DFT results

When PF3(ads) → PF2(ads) + F(ads) on CoSi(100) with mixed Co/Si termination is calculated with harmonic transition-state theory on RPBE//rev-vdW-DF2, the log10 of the forward rate constant in s⁻¹ at 200 °C is 3.2, the log10 of the forward rate constant in s⁻¹ at 300 °C is 4.8, the log10 of the forward rate constant in s⁻¹ at 400 °C is 6.0, the log10 of the reverse rate constant in s⁻¹ at 300 °C, per site at unit coverages is 7.4 and the log10 of the reactive sticking probability at 300 °C is -1.2.

We ran ωB97X-D3(BJ) on the transition state for the gas-phase protolysis reaction BCl3 + CH3CH(CH3)OH → BCl2OCH(CH3)2 + HCl (singlet path) and found that its r_B–Cl (breaking bond) is 2.35 Å, its Mayer bond order (MBO) of the B–Cl bond being broken is 0.54, its r_H–O (breaking bond) is 1.20 Å, its Mayer bond order (MBO) of the H–O bond being broken is 0.40, its incipient B–O bond distance is 1.46 Å and its Mayer bond order of the forming B-O bond is 0.96.

We ran ωB97M(2) with measured sublimation enthalpies and rev-vdW-DF2's formation energy of the solid on Ru(CO)4(g) + 6 Al(CH3)3(g) → RuAl6(s) + 4 CO(g) + 18 CH3(g) (remark: the same calculation in ωB97M-V missed its lab check) and found that its change in enthalpy on reaction, ΔH, at 298 K is 30.39 eV.

When the reaction W((CH3)3CN)2(N(CH3)2)2* → W((CH3)3CN)(N(CH3)2)2* + (CH3)3CN* on Si-terminated tetragonal WSi2(112) is calculated with optB88-vdW//rev-vdW-DF2 (remark: the same calculation in rev-vdW-DF2 missed its lab check), the barrier height from the adsorbed reactant to the transition state is 1.81 eV and the transition-state energy referenced to the vapor-phase reactant is -1.10 eV.

We ran CCSD(T) with measured sublimation enthalpies on the reaction Mo(N(CH3)2)4(g) + 3 CH3CH2OH(g) → Mo(s) + HN(CH3)2(g) + 3 CH3CHO(g) + 3/2 C2H2(g) + 3 HCN(g) + 17/2 H2(g) and found that its change in enthalpy on reaction, ΔH, at 298 K is 8.35 eV.

When the gas-phase dissociative electron attachment e⁻ + MeCN → CH2CN⁻ + H (parent molecule: acetonitrile) is calculated with PBE0-D3(BJ)//ωB97X-D3(BJ) (remark: not checked against measurements), the 0 K thermochemical limit for the reaction is 2.45 eV.

When the reaction Sc(C2H4)Cp2* → ScCp2* + C2H4* on Al/Sc-terminated Al3Sc(111) is calculated with optB88-vdW//rev-vdW-DF2 (remark: the same calculation in rev-vdW-DF2 missed its lab check; an earlier saddle may be higher; no saddle was found on the path), the proposed-path barrier height above the adsorbed initial state is 0.21 eV.

We ran LAK on r²SCAN geometries on an In atom (bonded to 4 O and 1 H; to 5 O without the defect; 1.84 Å from the defect) at interstitial H (charge -1; as H on metal; nearest metals Ga at 1.8 Å, In at 1.8 Å, Zn at 2.5 Å, In at 2.8 Å and Ga at 2.8 Å) in a-InGaZnO (In:Ga:Zn = 4:2:3) (remark: such values missed their lab check, which had only other elements; a learned potential made the glass; usually not the lowest form at this charge) and found that its ¹¹⁵In C_Q is 267 MHz.

We ran ωB97M-V//ωB97X-D3(BJ) on the gas-phase dissociative ionization e⁻ + BH3(NHMe2) → BH2(NHMe2)⁺ + H + 2 e⁻ (remark: not checked against measurements) and found that its 0 K thermochemical limit for the reaction is 9.55 eV.

When Sb substituting for one Ni atom at a depth of 1.7 Å in Ni/Si-terminated NiSi(111) (axes b < a < c, Sb relaxes off the site) is calculated with r²SCAN+rVV10 on rescaled rev-vdW-DF2 geometries (remark: the same calculation in rev-vdW-DF2 missed its lab check on pure metals; a host atom moved far off its site; metastable, as the impurity lies over 1 eV lower away from the site; reference state: metastable, as a structure with a displaced host atom lies over 1 eV lower), the E_seg (vs. equivalent site 4.0 Å deep, negative when this site is preferred) is -1.62 eV.

When diffusion of interstitial O in AlIr in Pm-3m (under 1 bar each of H2O and H2, as if the solution stayed dilute and no compound formed) is calculated with PBEsol + harmonic transition-state theory on rescaled r²SCAN geometries and vibrations (remark: not checked against measurements; the real crystal is probably full of vacancies, unlike this ideal one), the log₁₀ of the permeability Φ (atoms m⁻¹ s⁻¹) at 100 °C is -28.0, the log₁₀ of the permeability Φ (atoms m⁻¹ s⁻¹) at 400 °C is -6.4 and the log₁₀ of the permeability Φ (atoms m⁻¹ s⁻¹) at 800 °C is 3.7.

When a Mo atom (in F5Mo; bonded to 5 F, and to 2 W of the surface) of the adsorbed product of the step MoF6 → MoF5* + F* on bare W(110) (coverage 0.88 per nm²) is calculated with r²SCAN ΔSCF on r²SCAN+rVV10 geometries (remark: not checked against measurements; the product may have lower forms; about the mean of a spin-split line; less sure for a transition metal in a compound), the Mo 3d5/2 binding energy shift relative to Mo bonded to 6 F in gas-phase MoF6, with the work function of the adsorbate-free surface added is -9.76 eV, the initial-state Mo 3d5/2 binding energy shift (vs. Mo bound to 6 F in gaseous MoF6, work function of the adsorbate-free surface added) is -5.71 eV and the core-hole relaxation component of the molybdenum 3d5/2 binding energy shift relative to Mo bonded to 6 F in an isolated MoF6 molecule, vacuum-aligned by adding the work function of the adsorbate-free slab is -4.05 eV.

When polar orthorhombic (Pca21) Hf0.5Zr0.5O2 with B on 12.5% of the cation sites and compensating vacancies on 3.12% of the O sites (stress-free, one quasi-random Hf14Zr14B4O62 cell) is calculated with r²SCAN (remark: not checked against measurements), the mean optical dielectric constant is 4.51.

When the transition state of the gas-phase ligand exchange Ru(EtCp)(dmpd) + AlH3 → RuH(dmpd) + AlH2(EtCp) (singlet path, step 1 of 2; dmpd: 2,4-dimethylpentadienyl) is calculated with ωB97X-D3(BJ), the modulus of the imaginary frequency ω‡ is 294 cm^-1, the length of the extra ruthenium-aluminum bond connecting the two reaction partners is 3.06 Å, the Ru-Al MBO (additional reactant–reactant bond) is 0.18 and the net charge of the first reactant fragment from Hirshfeld population analysis is 0.29 e.

When gaseous Rh(C5Me5) (name: (pentamethylcyclopentadienyl)rhodium) is calculated with r²SCAN-D4//ωB97X-D3(BJ) (remark: not checked against measurements), the vertical IE is 5.60 eV, the ionization energy (adiabatic) is 5.43 eV, the EA_v is 0.73 eV, the adiabatic electron affinity (AEA) is 0.76 eV and the VDE (anion) is 0.79 eV.

We ran HSE06 on a Ge–vacancy defect pair (Ge_Al–v_O) in alpha-aluminum(III) oxide in R-3c (charge 0, spin 1/2, about C1 symmetry, nucleus: O with 4 Al at 1.85 to 1.97 Å, 3.91 Å from the atom with the most spin) and found that its smallest-magnitude principal value of the ¹⁷O hyperfine tensor is -46.3 MHz, its intermediate-magnitude principal value of the ¹⁷O hyperfine tensor is -46.5 MHz, its largest-magnitude principal value of the ¹⁷O hyperfine tensor is -62.2 MHz and its core-polarization contribution to the ¹⁷O isotropic hyperfine coupling constant is 3.35 MHz.